Simulation summary

r2SCAN+SOC predicts that the (0001) facet of Hf3Mg3Zr [P63/m, no. 176] (7.4 Å slab) has an average DOS within approximately ±0.2 eV of the Fermi level of 0.951 states/eV per atom.
PBEsol predicts that ErTl [Pm-3m, no. 221] has an average DOS within approximately ±0.2 eV of the Fermi level of 3.996 states/eV per atom, a mean carrier speed at the Fermi energy of 0.992 10⁵ m/s, a spin polarization near the Fermi level of -86.27 % and a largest on-site spin moment of 2.404 μB.
r2SCAN predicts that the (100) facet of MgN4Zr3 [I4/mmm, no. 139] (11.3 Å slab) has an average DOS within approximately ±0.2 eV of the Fermi level of 0.259 states/eV per atom.
r2SCAN gives GaIrV [P-62m, no. 189] an average DOS within approximately ±0.2 eV of the Fermi level of 0.480 states/eV per atom.
PBEsol gives the (100) facet of Al3CoNi3 [Imm2, no. 44] (4.0 Å slab) an average DOS within approximately ±0.2 eV of the Fermi level of 1.104 states/eV per atom, a spin polarization near the Fermi level of -34.18 % and a largest on-site spin moment of 1.533 μB.
r2SCAN gives IrPtSi [F-43m] an average DOS within approximately ±0.2 eV of the Fermi level of 0.283 states/eV per atom and a mean carrier speed at the Fermi energy of 10.95 10⁵ m/s.
PBEsol predicts that the (110) facet of AlCuIrNi [F-43m, no. 216] (8.2 Å slab) has an average DOS within approximately ±0.2 eV of the Fermi level of 0.722 states/eV per atom.
HISS gives the (11-20) surface of Ta2MoN3 [P-6m2] (7.3 Å film) an average DOS within approximately ±0.2 eV of the Fermi level of 0.235 states/eV per atom.
PBEsol predicts that Nb2VSi2 [P4/mbm] has an average DOS within approximately ±0.2 eV of the Fermi level of 0.769 states/eV per atom, a shear modulus (VRH average) of 127.7 GPa, an E_Hill of 317.3 GPa, an elastic constant C11 of 355.3 GPa, an elastic constant C12 of 131.2 GPa and an elastic constant C13 of 139.7 GPa.
r2SCAN+rVV10 gives the (010) surface of HfNbNiSi2 [C2/m] (3.8 Å film) an average DOS within approximately ±0.2 eV of the Fermi level of 0.495 states/eV per atom.
PBEsol+SOC predicts that the (110) surface of Hf2CrIn [P4/mmm] (6.9 Å film) has an average DOS within approximately ±0.2 eV of the Fermi level of 1.130 states/eV per atom, a largest on-site spin moment of 1.569 μB and a largest single-atom μ_orb (magnitude) of 0.088 μB.
PBEsol gives the (11-20) facet of O6Pb2RuTa [R-3, no. 148] (8.5 Å slab) an average DOS within approximately ±0.2 eV of the Fermi level of 0.220 states/eV per atom, a spin polarization near the Fermi level of -45.36 % and a largest on-site spin moment of 0.606 μB.
r2SCAN gives the (110) surface of Ti4RuCoCu2 [P4mm] (4.3 Å film) (remark: doubtful) an average DOS within approximately ±0.2 eV of the Fermi level of 0.940 states/eV per atom, a spin polarization near the Fermi level of 13.65 % and a largest on-site spin moment of 0.777 μB.
r2SCAN predicts that the (100) facet of AsNbOY [P4/nmm, no. 129] (7.9 Å slab) has an average DOS within approximately ±0.2 eV of the Fermi level of 0.483 states/eV per atom.
HSE06 predicts that Ag5Al3 [R3m, no. 160] has an average DOS within approximately ±0.2 eV of the Fermi level of 0.292 states/eV per atom.
HSE03 predicts that the (100) facet of Ge2Nb3 [P4/mbm, no. 127] (6.8 Å slab) has an average DOS within approximately ±0.2 eV of the Fermi level of 0.828 states/eV per atom.
HSE06 predicts that the (0001) surface of Ba3MnN3 [P63/m] (10.9 Å film) has an average DOS within approximately ±0.2 eV of the Fermi level of 0.189 states/eV per atom, a spin polarization near the Fermi level of 91.06 % and a largest on-site spin moment of 1.814 μB.
PBEsol gives DyNi2Si2 [I4/mmm, no. 139] (remark: doubtful) an average DOS within approximately ±0.2 eV of the Fermi level of 1.602 states/eV per atom and a spin polarization near the Fermi level of -61.30 %.
HSE06 gives CuNiZr4 [I422, no. 97] an average DOS within approximately ±0.2 eV of the Fermi level of 0.784 states/eV per atom.
WC predicts that PtSi2Ti2 [P4/mbm, no. 127] has an average DOS within approximately ±0.2 eV of the Fermi level of 0.616 states/eV per atom.
PBEsol gives the (10-11) facet of Co2Sn4Zn [R-3m, no. 166] (3.6 Å slab) (remark: doubtful) an average DOS within approximately ±0.2 eV of the Fermi level of 0.842 states/eV per atom.
HSE12s gives the (100) facet of Ge2LaRu2 [I4/mmm, no. 139] (4.3 Å slab) an average DOS within approximately ±0.2 eV of the Fermi level of 0.841 states/eV per atom.
HSE06 predicts that Al3CuIr2Ru2 [R-3m, no. 166] has an average DOS within approximately ±0.2 eV of the Fermi level of 0.439 states/eV per atom.
MVS predicts that the (100) facet of GaNiV4 [Cmmm, no. 65] (3.9 Å slab) has an average DOS within approximately ±0.2 eV of the Fermi level of 1.236 states/eV per atom.
HSE06 gives PdZn5 [Amm2, no. 38] an average DOS within approximately ±0.2 eV of the Fermi level of 0.242 states/eV per atom.
PBEsol predicts that the (100) facet of InMg5 [Amm2, no. 38] (9.7 Å slab) (remark: doubtful) has an average DOS within approximately ±0.2 eV of the Fermi level of 0.440 states/eV per atom.
BEEF-vdW predicts that a (10-10) film of CoNiGe (about 11 Å thick (on the ordered crystal's own axes), with Ru for the outermost Co) has an average DOS within approximately ±0.2 eV of the Fermi level of 1.004 states/eV per atom, a spin polarization near the Fermi level of -23.39 % and a largest on-site spin moment of 0.872 μB.
LDA predicts that the (100) facet of CaRuSn [P4/nmm, no. 129] (6.8 Å slab) has an average DOS within approximately ±0.2 eV of the Fermi level of 0.757 states/eV per atom.
HSE06 predicts that the (0001) facet of Ag2Au7 [P-31m, no. 162] (14.2 Å slab) has an average DOS within approximately ±0.2 eV of the Fermi level of 0.235 states/eV per atom.
HSE06 gives the (10-10) facet of AlLaPt4Zn2 [R-3m, no. 166] (6.2 Å slab) an average DOS within approximately ±0.2 eV of the Fermi level of 0.331 states/eV per atom.
r2SCAN+SOC predicts that ThZn4 [I4/mmm, no. 139] has an average DOS within approximately ±0.2 eV of the Fermi level of 0.449 states/eV per atom.
HSE06 predicts that the (100) facet of BaGaIr2Sn [P4/nmm, no. 129] (6.6 Å slab) has an average DOS within approximately ±0.2 eV of the Fermi level of 0.451 states/eV per atom.